First-principles data

1. the reaction Ru(hfac)2(CO)2* + H* → Ru(hfac)(CO)2* + Hhfac* on Ru(0001), Hhfac: hexafluoroacetylacetone (enol), hfac: hexafluoroacetylacetonate: harmonic transition-state theory on rev-vdW-DF2 (remark: this method missed its lab check on barriers; only an estimate, as no saddle converged) log10 of the forward rate constant in s⁻¹ (200 °C, per site at unit coverages) -3.5, log10 of the forward rate constant in s⁻¹ (300 °C, per site at unit coverages) -0.1, log10 of the forward rate constant in s⁻¹ (400 °C, per site at unit coverages) 2.3, log10 of the backward rate constant in s⁻¹ (300 °C, per site at unit coverages) -10.9
2. the reaction CH3C(O)2CHC(CH3)O* → acac* + O* on Mo(111), acac: acetylacetonate: harmonic transition-state theory on r²SCAN+rVV10//rev-vdW-DF2 (remark: the same calculation in rev-vdW-DF2 missed its lab check on barriers) log10 of the forward rate constant in s⁻¹ (200 °C) 9.3, log10 of the forward rate constant in s⁻¹ (300 °C) 10.0, log10 of the forward rate constant in s⁻¹ (400 °C) 10.6, log10 of the backward rate constant in s⁻¹ (300 °C, per site at unit coverages) 2.6
3. the reaction Rh(CH3)(PF3)2* → Rh(PF3)2* + CH3* on Rh(111): harmonic transition-state theory on RPBE//rev-vdW-DF2 (remark: DFT didn't follow the whole path) log10 of the forward rate constant in s⁻¹ (200 °C) 9.4, log10 of the forward rate constant in s⁻¹ (300 °C) 9.9, log10 of the forward rate constant in s⁻¹ (400 °C) 10.3, log10 of the backward rate constant in s⁻¹ (300 °C, per site at unit coverages) 8.9